Computed values

Formula; Space group; Case; Method; Remark; Result; experimental value
ordered PbZr₀.₅Hf₀.₅O₃; Fm3̄m, #225; -; DFT (r2SCAN); -; "D_calc 9.090 g/cm^3; nearest-neighbor distance averaged over all atoms 2.240 angstrom; lattice parameter a 8.291 angstrom; avg. NN distance at the Hf site (6 neighbors) 2.066 angstrom"; -
Rb₂VCS; P6̄m2, #187; -; RPBE; -; total magnetic moment per atom 0.31 μB/atom; -
GeScSbS₄; I4̄m2, #119; -; RPBE; -; mean atomic volume 23.4 Å3/atom; -
HfTaN₂ (hafnium tantalum nitride); P6̄m2, #187; uniaxial strain ∥ [0001]: +1.5%; DFT (r2SCAN); without LO-TO splitting; highest-frequency Γ mode without LO–TO splitting 638 cm^-1; -
HfMoC; P3m1; -; WC; doubtful: it includes the strain energy of another functional's geometry; ΔHf -0.47 eV/atom; -
Ru-Ir-Co compound RuIrCo₂; C2/m, #12; uniaxial strain ∥ [010]: -1.6%; PET-OMat-S (machine-learned potential); -; "strain energy 4.062 meV atom⁻¹; uniaxial stress σ (positive in tension) -6.569 GPa"; -
Ru2B3; P63/mmc; -1% biaxial strain in the (0001) plane; DFT (PBEsol); -; "electronic DOS in a window of about ±0.2 eV centered on the Fermi energy 0.207 states/eV per atom; strain energy 3.728 meV atom⁻¹; avg. in-plane stress (+ = tension) -6.682 GPa"; -
GaS; -; sheet; HSEsol; -; computed min. direct gap 3.377 eV; -
Ca2HfMnBi4; P-4m2; -; RPBE; -; total magnetic moment per atom 0.38 μB/atom; -
cubic Mg₂Si; -; cell parameters taken from Mg₂Ge; DFT (PBE); -; "nearest-neighbor distance averaged over all atoms 2.780 angstrom; avg. NN distance at the Si site (8 neighbors) 2.780 angstrom"; -
Cs₂InYBr₆ (cesium indium yttrium bromide); Fm3̄m, #225; cell parameters taken from Cs₂NaYBr₆; DFT (PBEsol); -; computed min. direct gap 1.937 eV; -
In4YSc3N8; P3m1; -2% biaxial strain in the (11-20) plane; DFT (r2SCAN); -; "hole effective mass mh* harmonically averaged over directions 1.364 m_0; strain energy 6.179 meV atom⁻¹; avg. in-plane stress (+ = tension) -2.873 GPa"; -
Mo-Rh-Ni compound MoRhNi₂; P3m1, #156; -; DFT (PBEsol); -; "D_calc 10.40 g/cm^3; nearest-neighbor distance averaged over all atoms 2.519 angstrom; lattice parameter a 2.666 angstrom; c lattice constant 8.200 angstrom; avg. NN distance at the Ni site (12 neighbors) 2.593 angstrom"; -
ordered GaSe₀.₅S₀.₅; P6̄m2, #187; under biaxial strain of -1.5% in the (0001) plane; PBE+D3(BJ); -; frequency of the lowest Γ-point optical mode (negative values denote imaginary frequencies) 22.72 cm^-1; -
V3Ga; Cmmm; -; SCAN; -; computed bandgap 0.00 eV; V3Ga (phase not stated): band gap = 0 eV (a metal, no gap)
ordered MoS₁.₅Te₀.₅; P3m1, #156; uniaxial strain ∥ [112̄0]: +0.5%; rVV10; doubtful: the gap is so narrow that the bands may be crossed or inverted; computed bandgap 0.12 eV; -
SnPbGe₂ (tin lead germanide); R3m, #160; -; PET-OMAD-S (machine-learned potential); -; elastic stiffness constant C44 15.45 GPa; -
ScSb₃Se₃Te₃; R3m, #160; -; PBE+D3(BJ); -; ΔHf -0.49 eV/atom; -
GaBP₂; P4̄m2, #115; (001)-plane biaxial strain: -3%, cell clamped out of plane; DFT (PBE); -; computed bandgap 0.00 eV; -
ordered ZnS₀.₅Se₀.₅; P3m1, #156; -; LAK; -; hole effective mass mh* harmonically averaged over directions 0.422 m_0; -
TiN (titanium nitride); P6₃/mmc, #194; -; MACE-MPA-0 (machine-learned potential); -; "Voigt–Reuss–Hill shear modulus 181.3 GPa; modulus of elasticity (Hill average) 442.7 GPa; elastic stiffness constant C11 565.7 GPa; elastic stiffness constant C12 145.2 GPa; elastic stiffness constant C13 98.31 GPa; elastic stiffness constant C33 565.3 GPa"; TiN (Fm-3m): shear modulus = 176.2 GPa, Young's modulus = 440 GPa
cubic PbZrO₃; Pm3̄m, #221; relaxed from Pm-3m; HSE06@PBE; -; computed min. direct gap 3.498 eV; -
Co-Ag-Al compound Co₂Ag₃Al; P2/m, #10; -; PET-OMat-S (machine-learned potential); without LO-TO splitting; highest-frequency Γ mode without LO–TO splitting 299 cm^-1; -
ordered Na₀.₅Li₀.₅S; P3m1, #156; P3m1 ordered phase, 75% dissimilar pairs; MS2; doubtful: it includes the strain energy of another functional's geometry; ΔHf -0.99 eV/atom; -